Calculated properties

We ran DFT-r2SCAN on a substitutional N impurity at the F site (N_F) in rhombohedral YOF (remark: the spin is unsure) and found that its μ_N in the PAW sphere at defect charge state q = +3 is 0.45 Bohr magnetons, its μ_N in the PAW sphere at defect charge state q = +2 is 0.90 Bohr magnetons, its μ_N in the PAW sphere at defect charge state q = +1 is 0.50 Bohr magnetons and its μ_N in the PAW sphere at defect charge state q = -1 is 0.54 Bohr magnetons.

We ran DFT-r2SCAN on an O atom (neighbours Ga at 1.85 Å (which has 4 O), Zn at 1.96 Å (4 O), In at 2.04 Å (5 O)) in a-InGaZnO4 at a low density of 4.75 g/cm³ (melt-quench model no. 4, without defects) (remark: not checked against measurements; a learned potential made the glass) and found that its initial-state O 1s binding energy relative to the average for oxygen in the defect-free film is -0.46 eV.

When the gas-phase oxidative addition CoCp(CO) + H2 → CoH2Cp(CO) is calculated with PBE0-D3(BJ)//ωB97X-D3(BJ) (remark: the same calculation in ωB97M-V missed its lab check on activation energies), the enthalpy change at 298 K from the separated reactants to the singlet activated complex of step 2 of 2 is -13.9 kJ/mol.

When FE Hf0.5Zr0.5O2(001) (Pca2_1) between (001)-oriented iridium plates with no voltage across them (monodomain ordered-alloy ferroelectric 8 cation layers thick, fcc Ir constrained to its in-plane lattice, abrupt interfaces, polarization with respect to Fm-3m fluorite) is calculated with RPBE on r²SCAN+rVV10 geometries (remark: not checked against measurements; the electrode is strained by up to 7.4%; an electrode reconstructed), the out-of-plane electric field E_film (negative if opposed to the polarization P) is 2.6 MV/cm.

When perovskite-phase KNbO3 (P4mm phase, (001) film, biaxial strain of -3%, a ≤ b in pseudocubic notation) is calculated with DFT-PBEsol (remark: the same calculation in r2SCAN+rVV10 missed its lab check; the cell is polar, so this may be a frozen ferroelectric's response; r2SCAN+rVV10 missed a lab check of how strain shifts anatase's soft mode), the ω_soft (E ∥ a) is 133 cm^-1, the soft-mode frequency along the b axis is 133 cm^-1, the soft-mode frequency ωs in the c direction is 180 cm^-1, the soft-mode fraction of the ionic dielectric tensor component ε_ion,aa is 0.89, the soft-mode share of the b-axis lattice permittivity is 0.89 and the fraction of the c-axis ionic permittivity due to the soft mode is 0.21.

When 1T-TiSe2 (P-3m1) (r2SCAN structure) is calculated with PBEsol + Boltzmann transport with a constant relaxation time (remark: the same calculation in r2SCAN missed its lab check on Hall coefficients for a constant mean free path; without dispersion, so weakly bound layers or chains may lie too far apart; it has a gap, or nearly one, in some functional, so may be no metal; the lattice has imaginary phonons at 295 K in one or more functionals; the mean Hall coefficient's sign depends on the scattering that is assumed; so anisotropic that a polycrystal's value can lie far from the mean), the ordinary low-field Hall coefficient RH for B ∥ a at 295 K (negative for electrons) is -26.4 ×10⁻¹⁰ m³/C, the normal Hall coefficient at 295 K in a weak magnetic field parallel to c (negative for n-type conduction) is 53.2 ×10⁻¹⁰ m³/C and the 295 K ordinary Hall coeff. (low field, avg. over directions, − for electrons, + for holes) is 0.132 ×10⁻¹⁰ m³/C.

We ran ωB97M-V/C-PCM//B3LYP-D4 on hydrolytic cleavage of the silicon–oxygen bond of the SiO2 model compound Si(OSiH3)(OH)F-OSiH3 facilitated by aqueous H3PO4 (3 added explicit waters, c(etchant) = 1 mol/L, along the associative path) (remark: this method missed its lab check) and found that its ΔG(separated reactants → reactant complex) at 25 °C is 23.7 kJ/mol, its Gibbs free energy of the first transition state (Si-O bond formation) relative to the separated reactants at 25 °C is 70.5 kJ/mol, its ΔG(INT1, adduct) at 25 °C relative to separated reactants is 42.6 kJ/mol, its Gibbs free energy of the second transition state (H transfer) relative to the separated reactants at 25 °C is 65.7 kJ/mol, its relative Gibbs energy of the adduct INT2 (25 °C, separated reactants as zero) is 55.4 kJ/mol and its free energy of adduct intermediate IM3 with respect to the isolated reactants at 25 °C is 66.0 kJ/mol.

We ran DFT-HSE06 on a Si dangling bond (backed by two Ge and one O) with added S near the interface of HfO2/SiO2 on Si0.75Ge0.25(001) strained to Si (interface 4: lower (001) face of Si0.75Ge0.25 abutting SiO2, 0.4 Å into Si0.75Ge0.25) (remark: one site in one model; a lower structure may be missing; this method missed its lab check) and found that its 0/-1 trap level above the Si0.75Ge0.25 valence band edge is 0.02 eV.

We ran harmonic transition-state theory on optB88-vdW//rev-vdW-DF2 on the surface reaction SiH2(CH3)2_ads → SiH(CH3)2_ads + H_ads on single-crystal Mo(110) (remark: the same calculation in rev-vdW-DF2 missed its lab check on barriers; it probably has a faster way to split) and found that its log₁₀ of the forward rate constant kf (s⁻¹) at 200 °C is 12.7, its log₁₀ of the forward rate constant kf (s⁻¹) at 300 °C is 12.7, its log₁₀ of the forward rate constant kf (s⁻¹) at 400 °C is 12.7, its log10 kb (s⁻¹ per site, unit coverages) at 300 °C is 10.3 and its log10 of the reactive sticking probability at 300 °C is 0.0.

We ran PBEsol (partly with r²SCAN force constants) + T-matrix and Boltzmann transport on an interstitial Cu atom (Cu_i) in β-Ga2O3 (C2/m) (charge state +1, free-carrier scattering neglected, defect concentration 1 × 10²⁰ cm⁻³, directionally averaged) (remark: the same calculation in r2SCAN missed its lab check on dopants that give free carriers; the defect's scattering is probably a little low) and found that its κph at T = 200 K is 21.6 W m-1 K-1, its κph at T = 400 K is 10.7 W m-1 K-1 and its κph at T = 600 K is 7.19 W m-1 K-1.

We ran PBEsol ΔSCF on r²SCAN+rVV10 geometries on a C atom (in C2H5Zn; bonded to 3 H and C) of reacted ZnEt2 (split into C2H5Zn (on O) and C2H5 (on Al)) on bare α-Al2O3 (0001) substrate (surface coverage 0.73 nm⁻²) (remark: not checked against measurements; other products may be lower) and found that its core-level C 1s binding-energy shift (relative to C bonded to 3 H and C in gaseous ZnEt2) is 0.17 eV.

We ran r²SCAN ΔSCF on HSE06 geometries on a Si atom (bonded to 4 O at 1.61 to 1.64 Å; 1.2 Å into the amorphous SiO2 from the SiO2/HfO2 interface nearest the channel's lower face) in a stack of La-doped HfO2/SiO2 bilayer on the Si(001) substrate (remark: atoms' shifts narrowly missed their lab check; one small model of the interface; the frozen core made Si's shifts 12% too large in test molecules; includes this model's interface dipole) and found that its core-level shift (CLS) of Si 2p from its mean binding energy at interior sites of the silicon layer is 3.81 eV.